Calculated properties

| compound | case | method | density of states within about 0.4 eV of the Fermi level [states/eV per atom] | spin polarisation near the Fermi level [%] | net spin moment of the cell [μB] | largest spin moment on one atom [μB] |
|---|---|---|---|---|---|---|
| alpha-tin monoxide | Fe at the Sn position (Fe(Sn)), 1 in every 16 substituted | mBEEF | 0.027 | -9.51 | 4 | 3.612 |